First-principles data

aluminum at the symmetric [001] tilt boundary Σ13 (510) of bcc molybdenum, substituted for Mo, areal solute concentration 1.32 atoms/nm² by LAK + Landauer transport (remark: the same calculation in r2SCAN missed its lab check on pure metals' clean boundaries; may not be converged) → additional specific resistance due to the solute 0.097 fΩ m², RA product 0.721 fΩ m², mean electron reflection probability 46.2 %, G/A (Landauer) 0.6408 ×10¹⁵ S/m²
amorphous InGaZnO_x (In/Ga/Zn molar ratio 5/1/6), O vacancy (charge +1; the missing O was bonded to 2 In and 2 Zn; nearest metals In at 2.0 Å, Zn at 2.1 Å, In at 2.2 Å, Zn at 2.6 Å and Ga at 3.6 Å) by DFT (r2SCAN) (remark: not checked against measurements; a learned potential made the glass; this form is never the stable one in HSE06) → rms width of the whole ESR spectrum from In, Ga and H hyperfine coupling 406.0 mT, square root of the second central moment of the full EPR spectrum due to In, Ga and H hyperfine interactions without the nucleus contributing most 28.8 mT, spin-density participation ratio normalised to a cell of about 160 atoms 0.038
β-Si3N4(0001) with 6.0 NH2 and 6.0 NH per nm², after replacing 4.0 NH2 per nm² by Cl, reaction NH2(surface) + HCl(g) → Cl(surface) + NH3(g), 1.50 nm² cell by rev-vdW-DF2//r2SCAN+rVV10 (remark: not checked against measurements) → integral reaction energy at this coverage, averaged from zero coverage -0.40 eV, mean reaction energy between 2.0 nm⁻² and this coverage -0.34 eV
amorphous In-Zn oxide (In:Zn = 2:1), In atom (bonded to 6 O; 3.07 Å from the defect) at interstitial H (charge -1; as a hydroxyl; nearest metals Zn at 2.2 Å, In at 2.6 Å, Zn at 2.9 Å, In at 3.1 Å and In at 3.1 Å) by LAK on r2SCAN geometries (remark: such values missed their lab check, which had only other elements; a learned potential made the glass; the structure isn't a minimum in HSE06; it may ionize in a larger cell; metals trap two of the electrons, and in HSE06 such forms are almost never as stable as charge +1; includes a lasting rearrangement of the glass) → C_Q (e²qQ/h) of ¹¹⁵In -126 MHz
WC-type tantalum nitride, v_Ta-mediated Mn_Ta diffusion, path: the lowest for long-range travel within one plane by DFT (PBEsol) (remark: not checked against measurements) → lowest eigenvalue of the saddle-point elastic dipole tensor relative to the orientation-averaged ground state (positive for lattice expansion) 0.1 eV, ΔP_2 (ΔP_1 ≤ ΔP_2 ≤ ΔP_3), principal values of the saddle-point elastic dipole minus the orientation-averaged ground-state dipole, positive = expansive 2.4 eV, largest principal value of the saddle-point elastic dipole tensor relative to the orientationally averaged ground-state dipole tensor (positive for lattice expansion) 16.4 eV
OH-terminated amorphous HfO2 (6.7 OH nm⁻²), O atom (bonded to H and C; donating an H bond to O) of intact adsorbed HCOOH, θ = 0.84 nm⁻² by r2SCAN ΔSCF on r2SCAN+rVV10 geometries (remark: not checked against measurements; one small patch, and a learned potential made the glass; at best metastable, as a reacted form is lower) → O 1s BE shift (ref. O bound to H and C in HCOOH gas) -2.45 eV, initial-state part of the O 1s shift (relative to O bonded to H and C in gaseous HCOOH) -0.48 eV, final-state (screening) part of the O 1s shift (relative to O bonded to H and C in gaseous HCOOH) -1.97 eV
wurtzite gallium nitride [P63mc, #186], complex of hydrogen at an interstitial site and a fluorine-for-nitrogen substitution (H_i–F_N), charge +1, atom: N with 4 Ga at 1.91 to 1.97 Å, 3.3 Å from the defect by HSE06 ΔSCF on r2SCAN geometries (remark: such values missed their lab check) → binding-energy shift of the N 1s photoemission peak from its position in the defect-free material 0.66 eV
*IrO2 → *IrO + *O over Ir(111) by harmonic transition-state theory on rev-vdW-DF2 (remark: this method missed its lab check on barriers) → log10(k_1/s⁻¹), forward step, T = 200 °C 6.2, log10(k_1/s⁻¹), forward step, T = 300 °C 7.3, log10(k_1/s⁻¹), forward step, T = 400 °C 8.1, 300 °C reverse rate constant per site at unit coverages, log10(k/s⁻¹) 4.1
the gas-phase dissociative electron attachment e⁻ + SnHI3 → SnI3⁻ + H by PBE0-D3(BJ)//ωB97X-D3(BJ) (remark: not checked against measurements) → E_th (thermochemical, 0 K) -1.28 eV
amorphous InGaZnO_x (In/Ga/Zn molar ratio 10/1/1), In atom (with a share of the trapped electrons; neighbours O at 2.11, 2.14, 2.26 and 2.27 Å; nearest metal In at 3.11 Å; 1.75 Å from the defect) at an O vacancy holding one H (charge -1; as H on metal; the missing O was bonded to 4 In; nearest metals In at 1.7 Å, In at 1.9 Å, In at 2.2 Å, In at 3.1 Å and In at 3.7 Å) by DFT (r2SCAN) (remark: a learned potential made the glass; it may ionize in a larger cell; metals trap two of the electrons, and in HSE06 such forms are almost never as stable as charge +1) → change in atomic-sphere s occupancy Δn_s (same atom, with the defect minus without) 0.15
gas-phase reaction PH3 → PH2 + H by ωB97M-V//PBE0-D3(BJ) → bond dissociation enthalpy at 298 K 346.8 kJ mol⁻¹, Gibbs energy change on reaction at 298 K and 1 bar 312 kJ mol⁻¹, Gibbs energy change on reaction at 500 K and 1 bar 287 kJ mol⁻¹, Gibbs energy change on reaction at 700 K and 1 bar 262 kJ mol⁻¹
gas-phase reaction SnMe2(NMe2)2 → SnMe(NMe2)2 + Me by ωB97M(2)//PBE0-D3(BJ) → bond dissociation enthalpy at 298 K 278.7 kJ mol⁻¹
Ru2Si [Pnma], Ru vacancy, site of multiplicity 4 and symmetry .m., lowest such form found by r2SCAN + dilute-defect thermodynamics with r2SCAN vibrations (remark: this method missed its lab check on diffusion in compounds) → log10 of the equilibrium defect concentration per lattice site at 400 °C in the stoichiometric crystal -10.6, base-10 logarithm of the equilibrium number of defects per lattice site at 400 °C in off-stoichiometric material with 0.2 at.% excess ruthenium -12.2, base-10 logarithm of the equilibrium number of defects per lattice site at 400 °C in off-stoichiometric material with 0.2 at.% excess silicon -9.0
an N vacancy near the interface of Si4O5N2 on Si(001), 0.4 Å into the amorphous Si4O5N2 from interface 1, at a site bonded to 3 Si by HISS (remark: one site in one model; the defect moves or rebonds away from this site; the same calculation in HSE06 missed its lab check) → effective electron correlation energy, U_eff, of the defect in charge state 0 0.20 eV
H-covered Si(110) surface, apart from the reacting sites, reaction SiH2Cl* → SiH* + HCl(g) (elimination from an adsorbed fragment; the group's Cl leaves with one of its own H atoms) at two bonded surface atoms (Ge-SiH2Cl and Ge-H), 1.25 nm² supercell by RPBE//r2SCAN+rVV10 (remark: not checked against measurements) → reaction energy ΔE_r to the isolated products 2.43 eV, ΔE(ads. products), pre-desorption reaction energy 2.36 eV, desorption energy of the gaseous product 0.08 eV
gaseous NHF, name: fluorohydridonitrogen by ωB97X-D3(BJ) → ZPE correction 0.367 eV